Computed values

1. α-cristobalite SiO₂(101) slab bearing 4.9 single silanols (≡Si-OH) per square nanometer of surface, band of the Si-O stretch of O bonded to Al and Si (mixed with the Al-O stretch of O bonded to Al and Si; one mode per cell) at the reacting site after the step O-SiMe3* + AlMe3 → O-AlMe2* + SiMe4 (earlier: SiMe3(NMe2) binds at O-H and loses NMe2 as HNMe2), 1.6 nm² cell: DFT-PBEsol (remark: not checked against measurements; the product may have lower forms) infrared band strength per cell for out-of-plane polarisation 170 km/mol
2. β-Si3N4(0001) with 6.0 Cl and 6.0 NH per nm², band of the antisymmetric Si-N stretch of NH bonded to two Si (mixed with the bend of NH bonded to two Si; 9 modes per cell), 1.5 nm² cell: rev-vdW-DF2 (remark: not checked against measurements) infrared band strength per cell for out-of-plane polarisation 11 km/mol
3. Si(100)-(2×1) surface made up of H–Si–Si–NH₂ dimers with all NH₂ groups on one side of the row, band of the rock of NH2 bonded to Hf and Si (mixed with the twist of NH2 bonded to Hf and Si; one mode per cell) at the reacting site after the step N-H* + Hf(NEtMe)4 → N-Hf(NEtMe)3* + HNEtMe, 1.2 nm² cell: rev-vdW-DF2 (remark: not checked against measurements; the product may have lower forms) infrared band strength per cell for out-of-plane polarisation 1.3 km/mol
4. hydroxylated alpha-Al₂O₃ (0001) carrying 15.3 × 10¹⁴ bridging OH/cm², band of the bend of OH bonded to two Al and Hf (the lower in wavenumber of 2 such; 2 modes per cell) at the reacting site after the step O-H* + HfBr4 → O-HfBr3* + HBr, 1.4 nm² cell: DFT-PBEsol (remark: not checked against measurements; the product may have lower forms) infrared band strength per cell for out-of-plane polarisation 23 km/mol
5. amorphous InGaZnO₄ with no adsorbates, band of the umbrella of CH3 bonded to Al (the higher in wavenumber of 2 such; one mode per cell) at the reacting site before the step AlMe2* → AlMe* + Me* (earlier: AlMe3 monomer dissociates at its bond to Me), 1.2 nm² cell: r²SCAN+rVV10 (remark: not checked against measurements; one small patch, and a learned potential made the glass) infrared band strength per cell for out-of-plane polarisation 5.0 km/mol